First-principles data

Calculations on a (010) thin film of CrPt5 (≈12 Å thick, Pt → Ir substitution at the outermost Pt sites) with DFT-PBEsol yield a density of states within about 0.2 eV of the Fermi level of 1.153 states/eV per atom, a spin polarisation near the Fermi level of 27.76 % and a largest spin moment on one atom of 1.645 μB.